| crystal | space group | functional | formation energy [eV/atom] |
|---|---|---|---|
| monoclinic Se₂TeZr | No. 11 | r2SCAN+rVV10 | -1.13 |
| Sc4Zr2Sn3C3 | C2/c | r2SCAN | -0.83 |
| cubic Cd₃Ge₃O₁₂Sc₂ | No. 230 | r2SCAN | -2.23 |
| orthorhombic AgBa₄Pt₃ | No. 25 | r2SCAN | -0.72 |
| orthorhombic BiCa₃Sb | No. 59 | r2SCAN+rVV10 | -1.11 |
| tetragonal Au₅GeMg | No. 123 | r2SCAN | -0.18 |
| monoclinic Ge₂IrRhV₂ | No. 6 | r2SCAN | -0.52 |
| Ag2In2Te3S | C2 | r2SCAN+rVV10 | -0.37 |
| Sr2Rh3ZnSn4 | P-4m2 | r2SCAN | -0.58 |
| orthorhombic Mn₃O₁₂P₃Pb | No. 74 | r2SCAN+U | -2.36 |
| FeSbTe | P2/m | r2SCAN | 0.02 |
| triclinic C₂₂H₂₀F₄I₂N₄O₂ | No. 2 | r2SCAN+rVV10 | -0.25 |
| trigonal F₆HgNi₂ | No. 162 | r2SCAN+U | -2.06 |
| orthorhombic Ba₂O₄V | No. 62 | r2SCAN+U | -2.95 |
| KNaPo | Pnma | r2SCAN+rVV10 | -1.06 |
| monoclinic Al₇Bi₄CrO₁₈ | No. 3 | r2SCAN+U | -2.66 |
| monoclinic Ba₅InSe₆ | No. 12 | r2SCAN+rVV10 | -2.01 |
| CaCuAs2O7 | P21/c | r2SCAN+U | -1.80 |
| triclinic FeNa₃O₆Pd₂ | No. 2 | r2SCAN+U | -1.31 |
| tetragonal Mo₂NbV₅ | No. 139 | r2SCAN | -0.04 |
| monoclinic PdRhTe₄ | No. 10 | r2SCAN+rVV10 | -0.41 |
| orthorhombic As₃CaFe₄ | No. 62 | r2SCAN | -0.39 |
| monoclinic Cl₈Fe₂Sb | No. 12 | r2SCAN+U+rVV10 | -0.95 |
| SrRh3P3 | C2/m | r2SCAN | -0.94 |
| trigonal GdLi₃P₂ | No. 164 | r2SCAN | -1.14 |
| monoclinic C₁₂H₁₀O₄PbS₂ | No. 15 | r2SCAN+rVV10 | -0.24 |
| rhombohedral GaRhRu₂Sc₄ | No. 166 | r2SCAN | -0.76 |
| trigonal HfInS₂ | No. 156 | r2SCAN+rVV10 | -1.30 |
| K2Co(SeO3)2 | C2/m | r2SCAN+U | -1.46 |
| Rb2IrF6 | P-3m1 | r2SCAN | -2.44 |
| monoclinic AcN₄PaSr₂ | No. 10 | r2SCAN | -1.39 |
| orthorhombic C₄FeYb₂ | No. 72 | r2SCAN | -0.22 |